{"compound": "HfTi3N2", "space_group": "Amm2", "system": "+1% uniaxial strain along [010]", "method": "SCAN", "density of states N(E) averaged over approximately E_F ± 0.2 eV [states/eV per atom]": 0.445}
{"compound": "fluorite-type PtSn2", "space_group": "Fm-3m", "system": "-2.4% biaxial strain in the (001) plane, other dimensions held", "method": "GGA-PBEsol", "density of states N(E) averaged over approximately E_F ± 0.2 eV [states/eV per atom]": 0.322, "⟨v_F⟩ [10⁵ m/s]": 8.923, "avg. in-plane stress (+ = tension) [GPa]": -6.440}